Simulation summary

Task: estimate the r2SCAN on HSE06 geometries result for a copper-for-lanthanum substitution in hexagonal La₂O₃ (charge +2, spin 1, about C1 symmetry, nucleus: La with 7 O at 2.29 to 2.70 Å, 2.69 Å from the atom with the most spin) (remark: a lower, rearranged state exists; the isotropic part lacks core polarization).
Answer: A_iso(¹³⁹La) -3.52 MHz and b(¹³⁹La) (A∥ = a_iso + 2b) 15.4 MHz